When a C atom (in C3H9Si; bonded to 3 H and Si; one of 3 alike) of the adsorbed product of the step O-H* + SiMe3(NMe2) → O-SiMe3* + HNMe2 on hydroxylated β-Ga2O3(010) (5.8 terminal OH/nm², 5.8 bridging OH/nm²) (0.73 nm⁻² coverage) is calculated with r2SCAN+rVV10 (remark: the product may have lower forms), the bond length d(C-H) is 1.09 Å, the bond length d(C-Si) is 1.87 Å and the height h above the top non-H atom of the adsorbate-free slab is 1.8 Å.
We ran DFT (PBEsol) on polar orthorhombic (Pca21) HfO2 with Al on 6.25% of the cation sites and compensating vacancies on 1.56% of the O sites ((001) film at -3% biaxial strain, one quasi-random Hf30Al2O63 cell, uniform polarization reversal with the polar and spacer layers swapping roles) (remark: not checked against measurements) and found that its energy barrier for polarization reversal is 69.0 meV per formula unit, its ΔE(reversed − initial), same dopant site occupancy is 34.8 meV per formula unit and its ferroelectric polarization P_s along c, half of the total reversal 2P_s is 54.7 μC/cm2.
We ran r2SCAN ΔSCF on r2SCAN+rVV10 geometries on a surface N atom (bonded to 2 H and Si, and to F of the adsorbate; donating an H bond to F; level with the adsorbate-free surface's top heavy atom) beside reacted ClF3 (split into ClF2 (with no bond to the surface) and F (on N)) on (0001)-oriented β-Si3N4 with surface concentrations of 6.0 × 10¹⁴ NH2/cm² and 6.0 × 10¹⁴ NH/cm² (0.67 nm⁻² coverage) (remark: its lab check passed, but had no case like this; other products may be lower) and found that its initial-state term of ΔE_B(N 1s) relative to the substrate line is 5.24 eV.
We ran DFT (r2SCAN) on Ni-site W in amorphous Ni60Nb40 (site average) (remark: a learned potential made the glass) and found that its W Bader charge is -0.21 e, its volume of the Bader basin of W is 17.4 Å3, its magnetic moment per W atom is 0.0 Bohr magnetons and its d_min(W–X), X = any neighbouring atom is 2.47 Å.
When a kink in the B step (close-packed, with a triangular microfacet) on the (111) surface of Rh (Fm-3m) (unreconstructed, from the vicinal (13 15 7) surface with kinks 9.3 Å apart and terraces 7.7 Å wide, mean over the Rh atoms with 7 neighbours within 3.20 Å) is calculated with DFT (PBEsol), the displacement u_⊥ from the bulk lattice site (normal to the vicinal plane, positive outwards) is -0.13 Å, the mean bond-length relaxation (d − d_bulk)/d_bulk is -2.0 % and the ε_d − E_F (occupied states only) is -2.38 eV.
When dissociative electron capture by ZrCl(OH) in the gas phase giving ZrCl + OH⁻ is calculated with ωB97M-V//ωB97X-D3(BJ) (remark: not checked against measurements; a ground state's spin is unsure), the thermodynamic threshold (T = 0 K) is 3.96 eV.
When an O atom (bonded to 2 Ga and 1 Zn; 3.91 Å from the defect) at an O vacancy (charge +2; the missing O was bonded to 2 Ga and 1 Zn; nearest metals Zn at 1.9 Å, Ga at 2.1 Å, Ga at 2.7 Å, In at 3.6 Å and Ga at 3.8 Å) in non-crystalline InGaZnO4 is calculated with LAK on r2SCAN geometries (remark: such values missed their lab check; a learned potential made the glass; includes a lasting rearrangement of the glass), the ¹⁷O quadrupolar coupling constant C_Q is 4.24 MHz.
When release of N,N'-dimethylacetamidinate from adsorbed Al(Me-amd)(C2H5) as Me-amd*, leaving Al(C2H5)*, on Al/Rh-terminated RhAl(110) (Me-amd: N,N'-dimethylacetamidinate) is calculated with RPBE//rev-vdW-DF2 (remark: this method puts whole depositions too far uphill), the reaction energy at infinite separation of the adsorbed species is 0.12 eV.
When Li2AgSn2 (I41/amd) (r2SCAN structure) is calculated with LAK + Boltzmann transport with a constant mean free path (remark: the same calculation in r2SCAN missed its lab check), the ordinary Hall effect (OHE) coefficient in a weak a-axis magnetic field at 295 K (negative for electrons) is 8.45 ×10⁻¹⁰ m³/C, the ordinary Hall coefficient R_0 in the low-field limit (T = 295 K, H ∥ c, negative for electrons) is 5.31 ×10⁻¹⁰ m³/C and the ordinary ⟨R_H⟩ (295 K, B → 0, orientation average) is 7.40 ×10⁻¹⁰ m³/C.
We ran DFT (r2SCAN) on interstitial C in Zr3Al (Pm-3m) (remark: not checked against measurements) and found that its formation energy relative to the most stable C site in the extreme Zr-rich limit, where a native defect has zero formation energy is 0.00 eV, its formation energy relative to the most stable C site in the extreme Al-rich limit, where a native defect has zero formation energy is 0.00 eV and its relative formation energy of C (most stable site = 0) at chemical potentials midway between the two limits is 0.00 eV.
When the reaction MoO2Br2(g) + 3 HCOOH(g) → Mo(s) + 3 CO2(g) + 2 HBr(g) + 2 H2O(g) is calculated with CCSD(T) with measured sublimation enthalpies, the ΔH_rxn(298 K) is -0.91 eV.
When an O atom (bonded to 3 Zn; 3.39 Å from the defect) at an O vacancy holding two H (charge 0; as two H on metals; the missing O was bonded to 4 Zn; nearest metals Zn at 1.7 Å, Zn at 1.8 Å, Zn at 2.8 Å, Zn at 2.9 Å and Zn at 3.7 Å) in non-crystalline Ga-Zn oxide of metal composition Ga:Zn = 1:5 is calculated with DFT (r2SCAN) (remark: not checked against measurements; a learned potential made the glass; with the core hole its sign may differ), the initial-state oxygen 1s core-electron binding energy minus its mean value in the film without defects is -0.83 eV and the initial-state O 1s core-level shift (CLS) from the same atom's binding energy in the pristine structure is 0.11 eV.
We ran r2SCAN+rVV10 on rev-vdW-DF2 geometries on an ordered monolayer of the alkyne C10H18 (R-C≡CH → RCC* + ½ H2, R = octyl) on adsorbate-free Cu(111) surface (molecular coverage 4.55 nm⁻², 1 per periodic cell) (remark: this kind of calculation missed its lab check; such changes were mostly too negative) and found that its work function shift ΔΦ on coating is -2.06 eV.
When interstitial O (O_i) in corundum (aluminium oxide) (charge -1, spin 1/2, about C2 symmetry, nucleus: Al with 7 O at 1.85 to 2.14 Å, 1.85 Å from the atom with the most spin, mean of 2 alike) is calculated with DD-PBE0 on HSE06 geometries (remark: this charge is never the stable one), the ²⁷Al nuclear quadrupole coupling constant (NQCC) is 2.32 MHz and the spin-up minus spin-down electron count in the atom's Voronoi cell is -0.009 electrons.
When the reaction Al(acac)I* → Al(acac)* + I* on Al-terminated θ-CuAl2(001) (acac: acetylacetonate) is calculated with harmonic transition-state theory on optB88-vdW//rev-vdW-DF2 (remark: the same calculation in rev-vdW-DF2 missed its lab check on barriers; the surface itself rearranges), the log10 k_fwd (s⁻¹) at 200 °C is 5.3, the log10 k_fwd (s⁻¹) at 300 °C is 6.7, the log10 k_fwd (s⁻¹) at 400 °C is 7.6 and the log10(k_rev/s⁻¹) at 300 °C, per site at unit coverages is 11.8.
When the reaction [C4H12NSi]* + Ru(chd)(CO)3 → [C4H12NSi]Ru(chd)(CO)2* + CO (Ru(chd)(CO)3 = tricarbonyl(1,3-cyclohexadiene)ruthenium) at a full inhibitor layer of bis(dimethylamino)dimethylsilane (bound by SiMe2(NMe2)2 + H* → SiC4H12N* + C2H7N; 0.7 per nm²) on amorphous SiO2 with a methylated surface, used as a model of SiOCH, having 2.8 Si-CH3 and 1.4 OH per square nanometer (1.45 nm² periodic slab, gas held at 10 Pa) is calculated with transition-state theory on r2SCAN+rVV10 (remark: not checked against measurements; an unconfirmed saddle; one patch of a glass that a learned potential made; the slab may have a lower form; with estimated vibrations), the common logarithm of the net per-site reaction rate in s⁻¹ at 150 °C, competition from other reactions ignored is -17.4, the common logarithm of the net per-site reaction rate in s⁻¹ at 250 °C, competition from other reactions ignored is -14.4 and the common logarithm of the net per-site reaction rate in s⁻¹ at 350 °C, competition from other reactions ignored is -12.3.
When the gas-phase Br-loss channel [CFClBrI]⁺ → [CFClI]⁺ + Br is calculated with ωB97M-V//ωB97X-D3(BJ) (remark: not checked against measurements), the dissociation energy at 0 K is 0.55 eV.
When the etch step H(g) → H (on its neighbour Si), with the surface's Ge-Si parted (the first reaction of H• near the Ge-Si back bond of (*Si)2GeH2; once the site has reacted with 1 H2) on H-terminated Si0.5Ge0.5(100)-(2×1) surface with one H per dimer atom (at a site where one Si atom starts bonded to Si at 2.36, Ge at 2.38, Ge at 2.39, Ge at 2.40 Å, 1.22 nm² cell) is calculated with HSE06-D3(BJ)//r2SCAN+rVV10 (remark: not checked against measurements; one random arrangement of the alloy), the ΔE from the separated reactants to the product is -0.92 eV.
We ran LAK on InAu3 (Pmmn) (crystal structure from r2SCAN, cell edges a, c, b in order of increasing length) and found that its v_F (Fermi-surface average) is 13.7 ×10⁵ m/s.
When one Ru atom on free-standing pristine monolayer 1H-MoSe2 (where it lands) is calculated with r2SCAN+rVV10, the Ru Bader charge is 0.23 e, the Hirshfeld atomic spin moment, Ru is 1.35 Bohr magnetons, the spin moment of the whole cell (N↑ − N↓) is 2 Bohr magnetons, the d_min(Ru–Se) is 2.35 Å and the d_min(Ru–Mo) is 2.75 Å.
When an In atom (bonded to 6 O; to 5 O without the defect; 2.68 Å from the defect) at interstitial H (charge -1; as a hydroxyl; nearest metals In at 2.6 Å, Zn at 2.7 Å, In at 2.7 Å, In at 2.7 Å and Zn at 2.8 Å) in non-crystalline In-Zn oxide of metal composition In:Zn = 2:1 is calculated with LAK on r2SCAN geometries (remark: such values missed their lab check, which had only other elements; a learned potential made the glass; it may ionize in a larger cell; metals trap two of the electrons, and in HSE06 such forms are almost never as stable as charge +1), the indium-115 quadrupolar coupling C_Q is 158 MHz.
When gaseous NbH2(N(CH3)2)Cp2 is calculated with ωB97X-D3(BJ), the permanent electric dipole moment (μ) is 2.49 D.
We ran DD-r2SCAN on Mn on Hf's site in monoclinic HfO2 (P21/c) (net spin 3 μB at charge 0 and 4 μB at charge -1) (remark: such values missed their lab check) and found that its vertical photoluminescence energy for electron capture at charge 0 is 2.95 eV and its vertical electron photoionization energy of the defect in charge state -1 is 5.59 eV.
We ran rev-vdW-DF2 on the transfer of one chlorine atom from SiH2Cl2* to the surface, leaving SiH2Cl*, on Co/Si-terminated CoSi(100) at an initial coverage of 20.5 Co* per nm² (surface cell area 1.17 nm²) (remark: the saddle is mainly another motion than the bond's breaking; further bonds break past the saddle) and found that its length of the breaking Cl-Si bond in the transition state is 2.09 Å, its ν‡ (magnitude of the imaginary frequency, fixed slab) is 23 cm⁻¹, its net adsorbate charge at the transition state from Bader analysis is -0.04 e and its change in forward activation energy on including zero-point energy is -0.02 eV.